Calculated properties

Formula, Space group, Case, Functional, Remark, Theoretical bandgap [eV]
chalcopyrite CdSnSb2, -, -, HISS+SOC, -, 0.15
tetragonal Ag2Cu3(100) surface, #123, thickness t = 9.7 Å, HISS, -, 0.00
rhombohedral BiAsSe3, #160, "nanosheet, 2-layer slab", HISS, -, 1.11
cubic V6AlSn, #200, -, HSE, -, 0.00
tetragonal Np2Pd2In(100) surface, #127, thickness t = 3.8 Å, HSE, not the ground state, 0.00
monoclinic CoCrP2(001) surface, #11, thickness t = 5.8 Å, PBEsol+DMFT, -, 0.00
HgSn3SbP, P21/m, "(010) surface, 7.9 Å film", HSE, -, 0.00
K2Ag2GeS4, Fddd, "(001) surface, 20.7 Å film", HSE, -, 3.01